Calculated properties

Calculations on ZnSiN2 (P21/c) with DFT-PBE (remark: doubtful) yield a hole mass (harmonic mean over directions) of 1.184 m_e.

With optB86b-vdW, we obtain for a two-dimensional structure of LaOI (lanthanum oxyiodide) (#129) (layer count 2) a hole mass (harmonic mean over directions) of 0.582 m_e.

Calculations on Hf4SnGeSi2O16 (#115) with DFT-PBEsol (remark: doubtful) yield a hole mass (harmonic mean over directions) of 3.030 m_e.

Calculations on Na4SeSO8 (F222) with DFT-PBEsol (remark: doubtful) yield a hole mass (harmonic mean over directions) of 5.077 m_e.

With DFT-PBEsol, we obtain for Ga2AlP2As (#156) a hole mass (harmonic mean over directions) of 0.224 m_e, a shear modulus (Hill average) of 47.44 GPa, a Young's modulus (Hill average) of 118.8 GPa, an elastic constant C11 of 151.3 GPa and an elastic constant C12 of 47.98 GPa.

With r2SCAN+rVV10, we obtain for Ga3Al2N5 (Cm) a hole mass (harmonic mean over directions) of 0.514 m_e.

Calculations on InGaAl4As4Sb2 (#8) with PW91 yield a hole mass (harmonic mean over directions) of 0.328 m_e.

With revPBE, we obtain for TiGeN2O (#9) a hole mass (harmonic mean over directions) of 2.017 m_e.